otherwise H-terminated 4H-SiC(000-1) with bilayer steps, reaction C2H2(g) → C2H2* (addition to dangling bonds; one C atom bonds to each site) at an atom of a step's edge and a top atom bonded to it (bare Si and bare C), 2.62 nm² simulation cell by transition-state theory on HSE06-D3(BJ)//r2SCAN+rVV10 (remark: r2SCAN+rVV10 missed its lab check on barriers) => log10(rate/s⁻¹) per free site from the gas at 1 Torr, 1100 °C 3.6, log10(rate/s⁻¹) per free site from the gas at 1 Torr, 1350 °C 3.6, log10(rate/s⁻¹) per free site from the gas at 1 Torr, 1600 °C 3.6, log10 of the rate coefficient in s⁻¹ for crossing the barrier out of the adsorbed state at 1100 °C 11.3, log10 of the rate coefficient in s⁻¹ for crossing the barrier out of the adsorbed state at 1350 °C 11.4
copper (Fm-3m, No. 225), C-S pair (interstitial C and S on Cu's site), supercell with 108 lattice sites by RPBE on rescaled r2SCAN geometries (remark: not checked against measurements) => binding energy of the lowest-energy configuration found (positive = attractive) 0.110 eV
a free-standing (-101) film of 8 cation layers cut from monoclinic (P21/c) HfO2, with 3 NH3 taken up on each face per 35 Å² cell by r2SCAN on r2SCAN+rVV10 geometries (remark: not checked against measurements; some molecules are loosely bound and turn easily; sensitive to the arrangement of H) => abs(E_vac(top face) − E_vac(bottom face)) 0.52 eV
gaseous NiO2, name: nickel dioxide by ωB97X-D3(BJ) (remark: a ground state's spin is unsure) => Ni Hirshfeld charge 0.52 e, per-atom O Hirshfeld charge -0.26 e, unpaired spin population on nickel from Hirshfeld analysis 1.80, Hirshfeld spin population per O atom 1.1
neutral Si atom interacting with a neutral Cd atom in vacuum, spin-polarized (unrestricted), lowest state found by scalar-relativistic r2SCAN => mean-square total spin ⟨S²⟩ at a distance of 0.5 Å 0.00, mean-square total spin ⟨S²⟩ at a distance of 0.6 Å 0.00, mean-square total spin ⟨S²⟩ at a distance of 0.7 Å 0.00, mean-square total spin ⟨S²⟩ at a distance of 0.8 Å 2.01, mean-square total spin ⟨S²⟩ at a distance of 0.9 Å 2.01, mean-square total spin ⟨S²⟩ at a distance of 1 Å 2.01
antiperovskite Sc3AlC (Pm-3m, No. 221), r2SCAN-relaxed structure by PBEsol + Boltzmann transport with a constant mean free path (remark: the same calculation in r2SCAN missed its lab check; its Fermi surface is small, so slight doping could change this greatly) => ordinary RH (295 K, B → 0) -92.2 ×10⁻¹⁰ m³/C
In3AlAs4 (P-43m, No. 215), substitutional copper on the indium site, ordered phase of the alloy by HSE06 (remark: not converged with the cell's size; spin-orbit coupling matters here, and is left out; less sure for a partly filled d or f shell; this method missed its lab check) => acceptor level (0/-) above Ev 0.06 eV, acceptor level (0/-) below Ec 0.98 eV
the gas-phase dissociative electron attachment e⁻ + Ga(OMe) → Ga⁻ + OCH3 by ωB97M-V//ωB97X-D3(BJ) (remark: not checked against measurements; an atom's spin-orbit lowering may be too small) => thermochemical reaction threshold ΔE(0 K) 3.84 eV
zinc-blende InAs (F-43m), Sb on As's site, neutral by HSE06 (partly with r2SCAN force constants) + T-matrix and Boltzmann transport (remark: the same calculation in r2SCAN missed its lab check) => lattice thermal conductivity at 300 K for a defect concentration of 1 × 10¹⁷ cm⁻³ 27.3 W/(m·K), lattice thermal conductivity at 300 K for a defect concentration of 1 × 10¹⁸ cm⁻³ 27.2 W/(m·K), κL at 300 K with 1 × 10¹⁹ defects/cm³ 26.5 W/(m·K), lattice thermal conductivity at 300 K for a defect concentration of 1 × 10²⁰ cm⁻³ 22.4 W/(m·K), phononic thermal conductivity at 300 K with 1 × 10²¹ defects per cubic centimetre 13.7 W/(m·K)
Ir(111), with a quarter layer of O in fcc hollows (2×2), surface Ir atom (bonded to O and 9 Ir, and to C of the adsorbate; 1.0 Å below the adsorbate-free surface's top heavy atom) beside intact adsorbed COS, coverage 0.98 per nm² by r2SCAN+rVV10 (remark: at best metastable, as a reacted form is lower) => Ir-O bond distance 2.07 angstrom, Ir-Ir bond length (min) 2.60 angstrom, longest Ir–Ir bond 2.92 angstrom, Ir(surface)-C(adsorbate) bond distance 2.11 angstrom
H-terminated Si(001)-(2×1), reaction Si3H8(g) + H* → SiH3* + Si2H6(g) (exchange with a surface group; the molecule's Si atom gives one of its own H atoms to the leaving group, and takes the surface's) at a surface Ge atom next to Ge, 2.36 nm² simulation cell by transition-state theory on HSE06-D3(BJ)//r2SCAN+rVV10 (remark: not checked against measurements) => log10(rate/s⁻¹) per free site from the gas at 1 Torr, 400 °C -8.4, log10(rate/s⁻¹) per free site from the gas at 1 Torr, 600 °C -6.1, log10(rate/s⁻¹) per free site from the gas at 1 Torr, 800 °C -4.5, log10(rate/s⁻¹) per free site from the gas at 1 Torr, 1000 °C -3.5, log10 of the rate coefficient in s⁻¹ for crossing the barrier out of the adsorbed state at 400 °C -1.1, log10 of the rate coefficient in s⁻¹ for crossing the barrier out of the adsorbed state at 600 °C 2.2
Li-Nb co-doped wurtzite GaN with 8.33% Li and 8.33% Nb on the cation sites, unstressed, one Ga40Li4Nb4N48 SQS, uniform polarity inversion across the flat-layer hexagonal state by HSE06 on r2SCAN+rVV10 geometries => theoretical band-gap energy (at the transition state) 1.71 eV
Br-covered Pt(111) at a coverage of 1.2 Br atoms/nm², starting from the clean surface, reaction HBr(g) → Br(surface) + 1/2 H2(g), in-plane supercell area: 0.80 nm2 by rev-vdW-DF2//r2SCAN+rVV10 (remark: r2SCAN+rVV10 missed its lab check; r2SCAN+rVV10's magnetism here may be an artefact) => mean energy change of the reaction on going from zero to this coverage -1.10 eV
wurtzite ZnO (P63mc), interstitial Ru by HSE06 (remark: this charge state isn't settled) => nearest-neighbour Ru–O distance, charge state +4 1.89 angstrom, nearest-neighbour Ru–O distance, charge state +3 1.99 angstrom, nearest-neighbour Ru–O distance, charge state +2 2.11 angstrom, nearest-neighbour Ru–O distance, charge state +1 1.92 angstrom, nearest-neighbour Ru–O distance, charge state 0 1.92 angstrom
W(CO)2⁻ + CO⁺ ion-pair channel of gas-phase W(CO)3 under electron impact by ωB97M-V//ωB97X-D3(BJ) (remark: not checked against measurements; spin-contaminated) => thermochemical reaction threshold ΔE(0 K) 15.25 eV
tantalum (Im-3m, No. 229), free-standing 0.23 nm thick (110) film, number of atomic layers N = 1 by RPBE on rescaled r2SCAN geometries (remark: this method missed its lab check on elements' work functions) => workfunction ϕ 4.63 eV
SiOCN (amorphous, 11 at% H, model formula Si40O40N18C10H14), one HCl molecule, lowest-energy solute site in one amorphous cell, centred 2.79 Å from the nearest atom of the solute-free host, minimum solute–host separation r(H–O) = 1.88 Å by rev-vdW-DF2 on r2SCAN+rVV10 geometries (remark: not checked against measurements; the glass is a bond-switching model; for the intact gas, which may also react with the glass) => dissolution energy (referenced to the free gas, negative if favorable) -0.55 eV
HF-assisted hydrolysis of the Si–Br bond in SiH3-Br in aqueous solution, associative attack at 1 molar etchant, with 3 more water molecules included explicitly by ωB97M-V/SMD//B3LYP-D4 (remark: this method missed its lab check; no saddle was found, so a constrained structure stands in for it) => relative electronic energy of TS1 (Si–O bond forming, separated reactants = 0) -15.0 kJ/mol
Mn ad-cluster of 6 atoms on Ru(0001), unreacted adsorbed state by r2SCAN+rVV10 (remark: this method missed its lab check; a larger cell may hold a lower, longer shape; the program warned about an electronic state) => energy of the heaped or upright form less the flat-lying form 1.50 eV
clean β2(2×4) reconstruction of GaAs(001), neutral In atom on Ga's site, 2.55 nm² simulation cell by r2SCAN+rVV10 => mean length of the In atom's bonds to the host (in the second atomic layer (a fourfold site)) 2.67 Å, mean length of the In atom's bonds to the host (in the second atomic layer (a threefold site)) 2.59 Å, mean length of the In atom's bonds to the host (in the fourth atomic layer) 2.66 Å, average In–host bond length for In in the sixth atomic layer 2.60 angstrom
amorphous InGaZnO4 of low density (5.53 g/cm³), Ga atom (bonded to 4 O; 3.49 Å from the defect) at interstitial H (charge -1; as H on metal; nearest metals Zn at 1.7 Å, In at 1.9 Å, Zn at 3.0 Å, Ga at 3.3 Å and Ga at 3.5 Å) by r²SCAN (remark: such values missed their lab check; a learned potential made the glass; usually not the lowest form at this charge) => C_Q(⁷¹Ga) 24.0 MHz, electric-field-gradient (EFG) asymmetry η 0.66
the reaction CH3NH2* → CH3* + NH2* on Al-terminated Al3Ti(110) by harmonic transition-state theory on optB88-vdW//rev-vdW-DF2 (remark: the same calculation in rev-vdW-DF2 missed its lab check on barriers) => base-10 logarithm of the forward reaction rate constant in s⁻¹ at 200 °C -4.3, base-10 logarithm of the forward reaction rate constant in s⁻¹ at 300 °C -1.1, base-10 logarithm of the forward reaction rate constant in s⁻¹ at 400 °C 1.2, log10 of the reverse reaction rate per site in s⁻¹ at unit coverages and 300 °C -8.3, log₁₀ of the surface reaction probability per collision from the gas phase at 300 °C -8.9
Pca2₁ Hf0.5Zr0.5O2 with 6.25% Ga on cation sites, compensated by vacancies on 1.56% of O sites, (111) film, biaxial strain ε = +1%, one quasi-random cation arrangement in a Hf15Zr15Ga2O63 cell by PBEsol (remark: not checked against measurements) => unit-cell edge length a 5.262 angstrom, lattice constant b 5.036 angstrom, unit-cell edge c 5.064 angstrom
amorphous oxide with a metal composition of In:Ga:Zn = 1:3:2, O atom (bonded to 2 Ga and 1 Zn at 1.87 to 1.94 Å), quenched structure 2, no defects by HSE06 on r2SCAN geometries (remark: such values missed their lab check; a learned potential made the glass) => electric quadrupole coupling constant C_Q of the O-17 nucleus 5.58 MHz
diamond (carbon), substitutional iridium, charge state +1, free-carrier scattering neglected by r2SCAN + T-matrix and Boltzmann transport (remark: this method missed its lab check on dopants that give free carriers) => critical defect concentration for a 10% drop in κL at 300 K 1.2e+18 cm^-3, critical defect concentration for a 50% drop in κL at 300 K 1.9e+19 cm^-3
the Σ51 (117)[1-10] symmetric tilt grain boundary in CsCl-type IrAl by r2SCAN + Landauer transport (remark: this method missed its lab check on pure metals' clean boundaries; may not be converged) => area-normalized resistance 5.48 fΩ m², average probability of electron reflection 63.6 %, Landauer–Büttiker conductance per unit area 0.1162 ×10¹⁵ S/m²
perovskite SrTiO3 with 1 Ga for Ti and 1 Nb for Ti in 4 formula units, lowest arrangement found, stress-free, space group P4, pseudocubic axes a ≤ b ≤ c by PBEsol (remark: not checked against measurements) => unit-cell edge length a 3.892 angstrom, lattice parameter b 3.892 angstrom, cell parameter along the c axis 3.950 angstrom, V per formula unit 59.82 Å^3, mean octahedron–anion–octahedron bond angle 171.3 degrees
magnesium oxide (Fm-3m, No. 225), substitutional scandium on the magnesium site by HSE06 => nearest-neighbour Sc–O distance, charge state +1 2.09 angstrom, displacement of Sc from the lattice site in charge state +1 0.00 angstrom
[SbCl(OH)5]- in aqueous media, octahedral structure, 2S + 1 = 1 by B3LYP-D4/C-PCM with 12 explicit outer waters => mean bond length ⟨Sb–Cl⟩ 2.467 angstrom, average Sb–OH bond length 2.014 angstrom, no. of H-bonds donated to outer H₂O 5, number of hydrogen bonds accepted from outer-sphere water molecules 8
F-43m InP with [Se_P] = 1.2×10²¹ cm⁻³ (6.25% of P sites), regular array of uncharged dopant atoms, r2SCAN+rVV10-optimized cell of the undoped host, spin-orbit effects omitted by LAK on r2SCAN geometries (remark: not checked against measurements) => number of conduction-band electrons per donor 1
the gas-phase reaction HfCp2Cl2 + NH3 → HfCpCl2(NH2) + CpH by PBE0-D3(BJ) (remark: not checked against measurements) => ΔH(298 K) of reaction 66.9 kJ/mol, entropy of reaction, ΔS_rxn (T = 298 K, P = 1 bar) 42 J/(mol K)
Ni(acac)2 adsorbed on Ni/Si-terminated NiSi(111), acac: acetylacetonate by RPBE//rev-vdW-DF2 (remark: the same calculation in rev-vdW-DF2 missed its lab check; an adsorbed state has a lower form, perhaps behind a barrier) => chemisorption or physisorption energy (negative if bound) -0.01 eV, formation energy taking Ni(s), CH4(g), H2O(g) and H2(g) as the reference states 12.85 eV